{"compound": "Sr2CaTaO6", "space_group": "C2/m", "method": "r2SCAN", "spin wave stiffness D [meV Å²]": 676, "exchange stiffness parameter [pJ/m]": 1.9}
{"compound": "barium calcium platinum oxide (Ba₃CaPt₂O₉)", "space_group": "P3̄m1", "method": "r2SCAN", "spin wave stiffness D [meV Å²]": 492, "exchange stiffness parameter [pJ/m]": 1.9}
{"compound": "CsCl-type RuV", "method": "r2SCAN", "spin wave stiffness D [meV Å²]": 1550, "exchange stiffness parameter [pJ/m]": 18}
{"compound": "Na2CdInO4", "space_group": "P2/m", "method": "r2SCAN", "spin wave stiffness D [meV Å²]": 668, "exchange stiffness parameter [pJ/m]": 2.7}
{"compound": "nickel rhodium oxide (NiRh₂O₆)", "space_group": "P3̄1m", "method": "r2SCAN", "spin wave stiffness D [meV Å²]": 692, "exchange stiffness parameter [pJ/m]": 6.0}
{"compound": "lithium nickel technetium oxide (LiNiTc₂O₈)", "space_group": "P3̄m1", "method": "r2SCAN", "spin wave stiffness D [meV Å²]": 310, "exchange stiffness parameter [pJ/m]": 0.82}
{"compound": "HfCoRu2C", "space_group": "P4/mmm", "method": "r2SCAN", "spin wave stiffness D [meV Å²]": 709, "exchange stiffness parameter [pJ/m]": 5.2}
{"compound": "Sc2Rh2O7", "space_group": "Fd-3m", "method": "r2SCAN", "spin wave stiffness D [meV Å²]": 280, "exchange stiffness parameter [pJ/m]": 1.9}
{"compound": "Cr₂S₂ICl", "space_group": "Pmm2", "method": "r²SCAN+rVV10", "spin wave stiffness D [meV Å²]": 44, "exchange stiffness parameter [pJ/m]": 0.78}
{"compound": "SrBa₂SbO₆", "space_group": "Fm3̄m", "method": "r2SCAN", "spin wave stiffness D [meV Å²]": 628, "exchange stiffness parameter [pJ/m]": 1.5}
{"compound": "NiFeB₂O₆", "space_group": "R3̄", "method": "r2SCAN", "spin wave stiffness D [meV Å²]": 54, "exchange stiffness parameter [pJ/m]": 1.5}
{"compound": "LiPdF6", "space_group": "R-3", "method": "r2SCAN", "spin wave stiffness D [meV Å²]": 339, "exchange stiffness parameter [pJ/m]": 1.5}
{"compound": "Co2GaGe", "space_group": "P4/mmm", "method": "r2SCAN", "spin wave stiffness D [meV Å²]": 956, "exchange stiffness parameter [pJ/m]": 12}
{"compound": "yttrium scandium ruthenium oxide (YScRuO₆)", "space_group": "P3̄1c", "method": "r2SCAN", "spin wave stiffness D [meV Å²]": 248, "exchange stiffness parameter [pJ/m]": 1.8}
{"compound": "WCo₂ intermetallic", "space_group": "P6₃/mmc", "method": "r2SCAN", "spin wave stiffness D [meV Å²]": 750, "exchange stiffness parameter [pJ/m]": 28}
{"compound": "RhPdPt₂ intermetallic", "space_group": "P4/mmm", "method": "r2SCAN", "spin wave stiffness D [meV Å²]": 408, "exchange stiffness parameter [pJ/m]": 6.1}
{"compound": "CaFe2O4-type Ti₂NaO₄", "method": "r2SCAN", "spin wave stiffness D [meV Å²]": 214, "exchange stiffness parameter [pJ/m]": 1.2}
{"compound": "lithium magnesium iridium oxide (Li₂MgIrO₄)", "space_group": "P2/m", "method": "r2SCAN", "spin wave stiffness D [meV Å²]": 134, "exchange stiffness parameter [pJ/m]": 0.72}
{"compound": "nickel sulfide (Ni₅S₄)", "space_group": "I4̄2m", "method": "r2SCAN", "spin wave stiffness D [meV Å²]": 254, "exchange stiffness parameter [pJ/m]": 0.91}
{"compound": "Cu2RuCl6", "space_group": "R-3", "method": "r2SCAN", "spin wave stiffness D [meV Å²]": 280, "exchange stiffness parameter [pJ/m]": 1.2}
{"compound": "C14 Co₂Nb", "method": "r2SCAN", "spin wave stiffness D [meV Å²]": 520, "exchange stiffness parameter [pJ/m]": 20}
{"compound": "calcium platinum oxide (CaPt₂O₆)", "space_group": "P3̄1m", "method": "r2SCAN", "spin wave stiffness D [meV Å²]": 310, "exchange stiffness parameter [pJ/m]": 2.1}
{"compound": "copper magnesium nickel oxide (Cu₃MgNi₄O₁₂)", "space_group": "Im3̄", "method": "r2SCAN", "spin wave stiffness D [meV Å²]": 765, "exchange stiffness parameter [pJ/m]": 5.1}
{"compound": "CoPdZn₂ intermetallic", "space_group": "P4/mmm", "method": "r2SCAN", "spin wave stiffness D [meV Å²]": 547, "exchange stiffness parameter [pJ/m]": 6.4}
{"compound": "yttrium rhodium oxide (Y₂Rh₂O₇)", "space_group": "Fd3̄m", "method": "r2SCAN", "spin wave stiffness D [meV Å²]": 204, "exchange stiffness parameter [pJ/m]": 1.3}
{"compound": "Sc2Ru3Zn", "space_group": "R-3m", "method": "r2SCAN", "spin wave stiffness D [meV Å²]": 592, "exchange stiffness parameter [pJ/m]": 3.9}
{"compound": "Rb2AgPdF6", "space_group": "Fm-3m", "method": "r2SCAN", "spin wave stiffness D [meV Å²]": 1700, "exchange stiffness parameter [pJ/m]": 4.2}
{"compound": "Sc5Ga2Te", "space_group": "I4/mcm", "method": "r2SCAN", "spin wave stiffness D [meV Å²]": 984, "exchange stiffness parameter [pJ/m]": 7.0}
{"compound": "V4Cr3Al", "space_group": "P4/mmm", "method": "r2SCAN", "spin wave stiffness D [meV Å²]": 10800, "exchange stiffness parameter [pJ/m]": 18}
{"compound": "SrAcOsO6", "space_group": "P-31c", "method": "r2SCAN", "spin wave stiffness D [meV Å²]": 731, "exchange stiffness parameter [pJ/m]": 2.1}
{"compound": "Co2Te3", "space_group": "R-3c", "method": "r2SCAN", "spin wave stiffness D [meV Å²]": 730, "exchange stiffness parameter [pJ/m]": 5.4}
{"compound": "barium lanthanum iridium oxide (Ba₂LaIrO₆)", "space_group": "Fm3̄m", "method": "r2SCAN", "spin wave stiffness D [meV Å²]": 438, "exchange stiffness parameter [pJ/m]": 2.2}